First-principles data

PBEsol ΔSCF on r²SCAN+rVV10 geometries run on bare α-Al2O3(0001), surface Al atom (bonded to 3 O, and to Cl of the adsorbate; 0.3 Å above the adsorbate-free surface's top heavy atom) beside intact adsorbed BCl3, coverage 0.73 per nm² (remark: its lab check passed, but had no case like this; its calibration, in a metal, may not carry over; at best metastable, as a reacted form is lower; a bond of the surface opens) finished: Al 2p3/2 BE (vs. E_vac of the adsorbate-free surface, one-point calibration to experiment) = 78.82 eV